Within HISS + transition-state theory with r2SCAN prefactors, H at an interstitial site in amorphous In-Zn oxide (In:Zn = 2:1 at. ratio) (168-atom sample no. 4) (remark: a learned potential made the glass; the activation energy is too high, to judge by measurements) is found to have an E_a of defect diffusion in charge state +1, 100–400 °C of 1.10 eV and a log10 of the pre-exponential factor of the diffusion coefficient in cm²/s, q = +1, from 100 to 400 °C of -2.7.
amorphous indium tungsten zinc oxide (In:W:Zn = 3:1:2 in atomic ratio) with interstitial hydrogen (155-atom sample no. 2) was studied in r2SCAN + transition-state theory (remark: a learned potential made the glass; the activation energy is too high, to judge by measurements on In-Ga-Zn oxides), where its E_a of defect diffusion in charge state +1, 100–400 °C equals 0.99 eV and its log10 of the pre-exponential factor of the diffusion coefficient in cm²/s, q = +1, from 100 to 400 °C equals -2.6.
interstitial H in amorphous In-Ga-Mg oxide (In:Ga:Mg = 1:1:1) (154-atom sample no. 3) was studied in HSE06 (relaxed in HSE06) + transition-state theory with r2SCAN prefactors (remark: a learned potential made the glass; the activation energy is too high, to judge by measurements on In-Ga-Zn oxides), where its E_a of defect diffusion in charge state +1, 100–400 °C equals 1.49 eV and its log10 of the pre-exponential factor of the diffusion coefficient in cm²/s, q = +1, from 100 to 400 °C equals -1.0.
Within DD-PBE0 + transition-state theory with r2SCAN prefactors, O vacancy in amorphous In–Ga–Zn–O with a cation ratio In:Ga:Zn of 1:1:2 (162-atom sample no. 4) (remark: a learned potential made the glass; not checked against measurements; corrected for the glass's own relaxation) is found to have an E_a of defect diffusion in charge state +2, 100–400 °C of 1.18 eV and a log10 of the pre-exponential factor of the diffusion coefficient in cm²/s, q = +2, from 100 to 400 °C of -2.1.
H at an interstitial site in amorphous In-Si oxide (In:Si = 14:1 at. ratio) (mean over samples) was studied in DD-PBE0 + transition-state theory with r2SCAN prefactors (remark: a learned potential made the glass; the activation energy is too high, to judge by measurements on In-Ga-Zn oxides), where its E_a of defect diffusion in charge state +1, 100–400 °C equals 1.21 eV.
Within HISS + transition-state theory with r2SCAN prefactors, H at an interstitial site in amorphous In-Ti oxide (In:Ti = 5:1 at. ratio) (155-atom sample no. 2) (remark: a learned potential made the glass; the activation energy is too high, to judge by measurements on In-Ga-Zn oxides) is found to have an E_a of defect diffusion in charge state +1, 100–400 °C of 1.65 eV and a log10 of the pre-exponential factor of the diffusion coefficient in cm²/s, q = +1, from 100 to 400 °C of 0.0.